Computed values

Q: What does HSE12s give for tetragonal ZrIr2Zn in P4/mmm, No. 123 (biaxially strained by -1.5% in the (110) plane)?
A: The atomic volume is 15.1 Å³/atom.

Task: estimate the DFT-PBEsol result for tetragonal K4H3F in I4/mmm, No. 139.
Answer: ε_s 7.7

Q: What does sX-LDA give for BaCaAu2Ag2 in P-3m1?
A: The calculated energy gap is 0.00 eV.

Q: What does r2SCAN+rVV10 give for tetragonal Pd5Au in P4/mmm, No. 123 (remark: doubtful)?
A: The mean density of states in a window of roughly ±0.2 eV centred on E_F is 1.614 states/eV per atom.

Q: What does revTPSS give for Mg2CdN2 in I4/mmm?
A: The mean density of states in a window of roughly ±0.2 eV centred on E_F is 0.218 states/eV per atom.

Q: What does HISS give for cubic Re3Si in Pm-3n, No. 223?
A: The mean density of states in a window of roughly ±0.2 eV centred on E_F is 0.689 states/eV per atom.

Q: What does DFT-HSE06 give for tetragonal SrLu2S2H4 in I4/mmm, No. 139 (+0.5% [100] uniaxial strain) (remark: without LO-TO splitting)?
A: The highest phonon wavenumber at q = 0 (without LO–TO splitting) is 1131 cm^-1.

Q: What does DFT-r2SCAN give for Y10PN in P2/m (+3% biaxial strain in the (001) plane)?
A: The lattice parameter along the a axis is 6.601 Å, the unit-cell edge length b is 3.752 Å, the c-axis lattice parameter is 15.02 Å, the density ρ is 4.218 g cm⁻³, the average nearest-neighbor distance ⟨d_NN⟩ is 3.057 Å and the minimum first-shell distance around Y is 2.456 Å.

Task: estimate the BEEF-vdW result for rhombohedral LaBiFe2O6 in R32, No. 155.
Answer: ΔH_f -1.82 eV per atom

Task: estimate the DFT-HSE06 result for rhombohedral Li2TlAsBr6 in R-3, No. 148.
Answer: calculated direct band gap 3.276 eV

Task: estimate the DFT-PBEsol result for stannite Cu2HgGeS4 in I-42m, No. 121 ([001]–[110] shear strain: +3.38%) (remark: without LO-TO splitting).
Answer: highest phonon wavenumber at q = 0 (without LO–TO splitting) 369 cm^-1

Q: What does DFT-PBEsol give for SrMoSe4 in I41/a (remark: doubtful: the gap is so narrow that the bands may be inverted)?
A: The electron effective mass m* is 0.75 m0.